DFT results

hybrid DFT (HSE06) predicts that AlNi2Mg (space group P4/mmm) has a DOS within ~0.2 eV of EF of 0.347 states/eV per atom, an average band velocity magnitude at EF of 6.091 10⁵ m/s, a Hill shear modulus of 55.28 GPa, an isotropic Young's modulus in the Voigt–Reuss–Hill (VRH) scheme of 143.8 GPa, an elastic stiffness c11 of 174.5 GPa and an elastic stiffness c12 of 89.29 GPa. BEEF-vdW gives Ga4N3P (space group P3m1) a DOS within ~0.2 eV of EF of 0.059 states/eV per atom. HISS+SOC gives Ti2AuB2 (space group Cmmm) a DOS within ~0.2 eV of EF of 0.237 states/eV per atom. DFT (r2SCAN) predicts that InZnPtBa (space group R3m) (uniaxial [0001] strain of +0.75%) has a DOS within ~0.2 eV of EF of 0.417 states/eV per atom, an average band velocity magnitude at EF of 5.334 10⁵ m/s, a strain energy of 0.217 meV per atom and a uniaxial stress (+ tensile, − compressive) of 0.451 GPa. HISS predicts that PtGe2 (space group Pnnm) ((001)-plane biaxial strain: -1%) has a DOS within ~0.2 eV of EF of 0.252 states/eV per atom, a strain energy of 4.015 meV per atom and a ⟨σ∥⟩ (tension positive) of -3.508 GPa. DFT (LDA) predicts that Cu2In (space group Cmcm) (+0.5% biaxial strain in the (001) plane) has a DOS within ~0.2 eV of EF of 0.262 states/eV per atom, a strain energy of 0.239 meV per atom and a ⟨σ∥⟩ (tension positive) of 0.599 GPa. LDA (VWN)+SOC predicts that Ti2PdZn (space group I4/mmm) has a DOS within ~0.2 eV of EF of 1.098 states/eV per atom and an average band velocity magnitude at EF of 3.774 10⁵ m/s. DFT (r2SCAN) gives Zn4RhIrSi2 (space group P-6m2) a DOS within ~0.2 eV of EF of 0.168 states/eV per atom. HSEsol predicts that AgPtW (space group P4/nmm) has a DOS within ~0.2 eV of EF of 0.324 states/eV per atom, a Hill shear modulus of 78.06 GPa, an isotropic Young's modulus in the Voigt–Reuss–Hill (VRH) scheme of 208.8 GPa, an elastic stiffness c11 of 426.5 GPa, an elastic stiffness c12 of 114.5 GPa and an elastic stiffness c13 of 143.4 GPa. r²SCAN+SOC gives ordered Mg0.5Zn0.5RuGa (space group P-3m1) a DOS within ~0.2 eV of EF of 0.427 states/eV per atom. WC predicts that CuNiRhZr (space group Pmmm) (uniaxial [001] strain of +3%) has a DOS within ~0.2 eV of EF of 0.226 states/eV per atom and an average band velocity magnitude at EF of 3.644 10⁵ m/s. HSEsol+SOC gives W2Ta (space group Cmcm) a DOS within ~0.2 eV of EF of 0.352 states/eV per atom. DFT (r2SCAN) predicts that LaCaSi2 (space group Pmc21) has a DOS within ~0.2 eV of EF of 0.669 states/eV per atom. DFT (LDA) predicts that W5Nb3 (space group C2) has a DOS within ~0.2 eV of EF of 0.472 states/eV per atom. DFT (r2SCAN) gives SnCuAu2 (space group R3m) ((10-10)-plane biaxial strain: -1.5%) a DOS within ~0.2 eV of EF of 0.326 states/eV per atom, an average band velocity magnitude at EF of 9.897 10⁵ m/s and a ⟨σ∥⟩ (tension positive) of -0.147 GPa. hybrid DFT (HSE06) predicts that Cu2Ba3O5 (space group Immm) has a DOS within ~0.2 eV of EF of 0.144 states/eV per atom. DFT (r2SCAN) predicts that In3Ga2N4As (space group R3m) (+2.25% uniaxial strain along [0001]) has a DOS within ~0.2 eV of EF of 0.052 states/eV per atom, a strain energy of 4.969 meV per atom and a uniaxial stress (+ tensile, − compressive) of 4.531 GPa. DFT-PBEsol gives delta-TiN ((111)-plane biaxial strain: +1%) a DOS within ~0.2 eV of EF of 0.412 states/eV per atom, an average band velocity magnitude at EF of 7.125 10⁵ m/s, a strain energy of 3.148 meV per atom and a ⟨σ∥⟩ (tension positive) of 5.687 GPa. DFT (r2SCAN) predicts that AlPtTi (space group P63/mmc) (remark: doubtful: the average over energy may be far from the value at the Fermi level itself, and can even change the other way) has a DOS within ~0.2 eV of EF of 0.647 states/eV per atom. DFT-PBEsol gives InAgTe2 (space group R3m) a DOS within ~0.2 eV of EF of 0.183 states/eV per atom, an average band velocity magnitude at EF of 3.592 10⁵ m/s, a Hill shear modulus of 10.58 GPa, an isotropic Young's modulus in the Voigt–Reuss–Hill (VRH) scheme of 29.32 GPa, an elastic stiffness c11 of 62.44 GPa and an elastic stiffness c12 of 43.37 GPa. hybrid DFT (HSE06) gives AuLi (space group I41/amd) a DOS within ~0.2 eV of EF of 0.248 states/eV per atom and an average band velocity magnitude at EF of 9.952 10⁵ m/s. WC gives ZnNiPtTi (space group I-4m2) (remark: doubtful: the average over energy may be far from the value at the Fermi level itself, and can even change the other way) a DOS within ~0.2 eV of EF of 0.621 states/eV per atom. DFT-PBEsol gives HfPt2Au (space group P4/mmm) a DOS within ~0.2 eV of EF of 1.009 states/eV per atom, an average band velocity magnitude at EF of 2.223 10⁵ m/s, a direction-averaged ωp of 3.319 eV, an unscreened plasma energy in the basal plane of 2.812 eV, a c-axis unscreened plasma energy of 4.152 eV and a direction-averaged ρλ of 12.81 10⁻¹⁶ Ω m². DFT (LDA) predicts that TaWAl2 (space group Pm) has a DOS within ~0.2 eV of EF of 0.390 states/eV per atom, an average band velocity magnitude at EF of 5.379 10⁵ m/s, a direction-averaged ωp of 4.736 eV and a direction-averaged ρλ of 13.46 10⁻¹⁶ Ω m².